First-principles data

cubic Cs2KAmBr6 (No. 225)
functional: r2SCAN+rVV10
electron effective mass m_n* (density of states): 3.3 m_0
conduction band effective density of states N_c at 300 K: 1.5e+20 per cm³
ΔE to next CB (same spin): 3.34 eV
energy distance to the bottom of the conduction band of opposite spin: 2.63 eV
valence-band hole effective mass: 11 m_0
hole density-of-states effective mass: 6.3 m_0

monoclinic Cs2Hg3F8 (No. 12)
functional: DFT-r2SCAN
electron effective mass m_n* (density of states): 0.70 m_0
conduction band effective density of states N_c at 300 K: 1.5e+19 per cm³
energy separation between the two lowest conduction bands: 2.19 eV
valence-band hole effective mass: 6.9 m_0
hole density-of-states effective mass: 9.0 m_0
effective valence band density of states (300 K): 6.7e+20 per cm³

orthorhombic YBi3V4O16 (No. 21)
functional: DFT-r2SCAN
electron effective mass m_n* (density of states): 8.3 m_0
conduction band effective density of states N_c at 300 K: 6e+20 per cm³
energy separation between the two lowest conduction bands: 0.06 eV
valence-band hole effective mass: 1.7 m_0
hole density-of-states effective mass: 3.5 m_0
effective valence band density of states (300 K): 1.6e+20 per cm³

monoclinic Ni3VO4(AsO4) (No. 12)
functional: r2SCAN+U
electron effective mass m_n* (density of states): 14 m_0
conduction band effective density of states N_c at 300 K: 1.3e+21 per cm³
ΔE to next CB (same spin): 0.00 eV
valence-band hole effective mass: 4.6 m_0
hole density-of-states effective mass: 5.4 m_0
effective valence band density of states (300 K): 3.2e+20 per cm³

orthorhombic BeN6O14 (No. 43)
functional: r2SCAN+rVV10
electron effective mass m_n* (density of states): 18 m_0
conduction band effective density of states N_c at 300 K: 2e+21 per cm³
energy separation between the two lowest conduction bands: 0.00 eV
hole density-of-states effective mass: 30 m_0
effective valence band density of states (300 K): 4.2e+21 per cm³
E(VB) − E(VB−1): 0.00 eV

K2UOSe3 (Immm)
functional: r2SCAN+rVV10
electron effective mass m_n* (density of states): 5.3 m_0
conduction band effective density of states N_c at 300 K: 3.1e+20 per cm³
energy separation between the two lowest conduction bands: 0.00 eV
valence-band hole effective mass: 1.1 m_0
hole density-of-states effective mass: 2.8 m_0
effective valence band density of states (300 K): 1.2e+20 per cm³

C30H24Cl2CuN4O2 (P-1)
functional: r2SCAN+rVV10
electron effective mass m_n* (density of states): 6.1 m_0
conduction band effective density of states N_c at 300 K: 3.8e+20 per cm³
ΔE to next CB (same spin): 0.00 eV
energy distance to the bottom of the conduction band of opposite spin: 0.02 eV
valence-band hole effective mass: 8.5 m_0
hole density-of-states effective mass: 4.0 m_0

Tl2UZrO6 (Fm-3m)
functional: DFT-r2SCAN
electron effective mass m_n* (density of states): 22 m_0
conduction band effective density of states N_c at 300 K: 2.5e+21 per cm³
energy separation between the two lowest conduction bands: 0.49 eV
valence-band hole effective mass: 0.56 m_0
hole density-of-states effective mass: 1.5 m_0
effective valence band density of states (300 K): 4.6e+19 per cm³

trigonal Ac2HgO2S2 (No. 164)
functional: r2SCAN+rVV10
electron effective mass m_n* (density of states): 0.49 m_0
conduction band effective density of states N_c at 300 K: 8.6e+18 per cm³
energy separation between the two lowest conduction bands: 2.21 eV
valence-band hole effective mass: 1.9 m_0
hole density-of-states effective mass: 3.6 m_0
effective valence band density of states (300 K): 1.7e+20 per cm³

monoclinic CsCrSnF6 (No. 8)
functional: r2SCAN+U
electron effective mass m_n* (density of states): 5.1 m_0
conduction band effective density of states N_c at 300 K: 2.9e+20 per cm³
ΔE to next CB (same spin): 0.16 eV
energy distance to the bottom of the conduction band of opposite spin: 0.69 eV
valence-band hole effective mass: 4.7 m_0
hole density-of-states effective mass: 6.2 m_0

orthorhombic EuCuScS3 (No. 63)
functional: DFT-r2SCAN
electron effective mass m_n* (density of states): 1.3 m_0
conduction band effective density of states N_c at 300 K: 3.8e+19 per cm³
ΔE to next CB (same spin): 0.21 eV
hole density-of-states effective mass: 34 m_0
effective valence band density of states (300 K): 5e+21 per cm³
splitting between the top valence band and the next same-spin band: 0.00 eV

monoclinic Pr5As2O10Cl (No. 12)
functional: DFT-r2SCAN
electron effective mass m_n* (density of states): 0.80 m_0
conduction band effective density of states N_c at 300 K: 1.8e+19 per cm³
energy separation between the two lowest conduction bands: 0.41 eV
valence-band hole effective mass: 4.9 m_0
hole density-of-states effective mass: 7.4 m_0
effective valence band density of states (300 K): 5.1e+20 per cm³

monoclinic ordered CuIn0.5Al0.5SeS (No. 5)
functional: DFT-r2SCAN
electron effective mass m_n* (density of states): 0.16 m_0
conduction band effective density of states N_c at 300 K: 1.6e+18 per cm³
energy separation between the two lowest conduction bands: 1.38 eV
valence-band hole effective mass: 1.3 m_0
hole density-of-states effective mass: 2.6 m_0
effective valence band density of states (300 K): 1e+20 per cm³

monoclinic Na2CePmS4 (No. 10)
functional: DFT-r2SCAN
electron effective mass m_n* (density of states): 0.74 m_0
conduction band effective density of states N_c at 300 K: 1.6e+19 per cm³
ΔE to next CB (same spin): 0.00 eV
energy distance to the bottom of the conduction band of opposite spin: 0.08 eV
valence-band hole effective mass: 48 m_0
hole density-of-states effective mass: 14 m_0

DyVO4 (I41/amd)
functional: DFT-r2SCAN
electron effective mass m_n* (density of states): 1.2 m_0
conduction band effective density of states N_c at 300 K: 3.3e+19 per cm³
energy separation between the two lowest conduction bands: 0.61 eV
valence-band hole effective mass: 4.2 m_0
hole density-of-states effective mass: 6.3 m_0
effective valence band density of states (300 K): 4e+20 per cm³

orthorhombic C5H9LuN2O8 (No. 20)
functional: r2SCAN+rVV10
electron effective mass m_n* (density of states): 7.5 m_0
conduction band effective density of states N_c at 300 K: 5.2e+20 per cm³
energy separation between the two lowest conduction bands: 0.02 eV
valence-band hole effective mass: 5.8 m_0
hole density-of-states effective mass: 7.6 m_0
effective valence band density of states (300 K): 5.2e+20 per cm³

orthorhombic GaOF (No. 70)
functional: DFT-r2SCAN
electron effective mass m_n* (density of states): 0.30 m_0
conduction band effective density of states N_c at 300 K: 4.1e+18 per cm³
energy separation between the two lowest conduction bands: 3.75 eV
valence-band hole effective mass: 1.1 m_0
hole density-of-states effective mass: 1.4 m_0
effective valence band density of states (300 K): 4.1e+19 per cm³

NaTbGeO4 (Pnma)
functional: DFT-r2SCAN
electron effective mass m_n* (density of states): 0.44 m_0
conduction band effective density of states N_c at 300 K: 7.4e+18 per cm³
energy separation between the two lowest conduction bands: 1.15 eV
valence-band hole effective mass: 3.3 m_0
hole density-of-states effective mass: 6.6 m_0
effective valence band density of states (300 K): 4.2e+20 per cm³

monoclinic BaCaAgF7 (No. 14)
functional: DFT-r2SCAN
electron effective mass m_n* (density of states): 15 m_0
conduction band effective density of states N_c at 300 K: 1.5e+21 per cm³
ΔE to next CB (same spin): 0.00 eV
hole density-of-states effective mass: 27 m_0
effective valence band density of states (300 K): 3.5e+21 per cm³
splitting between the top valence band and the next same-spin band: 0.00 eV

K2Fe2O(AsO4)2 (Pnma)
functional: r2SCAN+U
electron effective mass m_n* (density of states): 4.7 m_0
conduction band effective density of states N_c at 300 K: 2.5e+20 per cm³
ΔE to next CB (same spin): 0.07 eV
valence-band hole effective mass: 2.7 m_0
hole density-of-states effective mass: 3.4 m_0
effective valence band density of states (300 K): 1.6e+20 per cm³

trigonal CsYGeCl6 (No. 149)
functional: r2SCAN+rVV10
electron effective mass m_n* (density of states): 2.9 m_0
conduction band effective density of states N_c at 300 K: 1.2e+20 per cm³
energy separation between the two lowest conduction bands: 0.20 eV
valence-band hole effective mass: 17 m_0
hole density-of-states effective mass: 15 m_0
effective valence band density of states (300 K): 1.5e+21 per cm³

tetragonal MgNiO2 (No. 123)
functional: r2SCAN+U
electron effective mass m_n* (density of states): 1.3 m_0
conduction band effective density of states N_c at 300 K: 3.5e+19 per cm³
ΔE to next CB (same spin): 0.70 eV
valence-band hole effective mass: 1.4 m_0
hole density-of-states effective mass: 4.3 m_0
effective valence band density of states (300 K): 2.3e+20 per cm³

CaMg2CrN4 (Pmn21)
functional: DFT-r2SCAN
electron effective mass m_n* (density of states): 7.2 m_0
conduction band effective density of states N_c at 300 K: 4.8e+20 per cm³
energy separation between the two lowest conduction bands: 0.00 eV
valence-band hole effective mass: 3.1 m_0
hole density-of-states effective mass: 5.2 m_0
effective valence band density of states (300 K): 3e+20 per cm³

monoclinic HfI2Cl2 (No. 13)
functional: r2SCAN+rVV10
electron effective mass m_n* (density of states): 4.2 m_0
conduction band effective density of states N_c at 300 K: 2.1e+20 per cm³
energy separation between the two lowest conduction bands: 0.00 eV
valence-band hole effective mass: 2.0 m_0
hole density-of-states effective mass: 8.3 m_0
effective valence band density of states (300 K): 6e+20 per cm³